r²SCAN predicts that WHf2TiO8 (space group C222) has an average DOS within approximately ±0.4 eV of the Fermi level of 0.299 states/eV per atom, a spin polarization near the Fermi level of 82.71 % and a largest on-site spin moment of 1.367 μB.

revPBE predicts that Al3PAs2 (space group Cc) (remark: doubtful: it includes the strain energy of another functional's geometry) has an enthalpy of formation of -0.53 eV atom⁻¹.

LDA predicts that the (111) Pd3In surface (space group Pm-3m) (9.1 Å thick film) has a specific surface energy of 1.48 J/m^2.

GGA-PBE predicts that the (010) NbWMoC3 surface (space group Amm2) (7.4 Å thick film) has a mean nearest-neighbour (NN) spacing of 2.123 Å, a distance between the top and bottom atomic planes of the slab of 5.853 Å and a shortest interatomic distance d_min of 2.003 Å.

PBE+D3(BJ) predicts that HfPtS4 (space group P2/m) has a calculated lowest direct bandgap of 0.915 eV.

HSE predicts that Ga2Al3As5 (space group R3m) has a calculated lowest direct bandgap of 1.731 eV.

optB88-vdW gives the (100) Pt2GeSi surface (space group Pmma) (9.8 Å thick film) an average DOS within approximately ±0.2 eV of the Fermi level of 0.203 states/eV per atom.

mBJ predicts that gamma-Si3N4 (space group Fd-3m) has a calculated band gap of 4.72 eV. Experiment gives it a band gap of 4.8 eV (c (cubic)).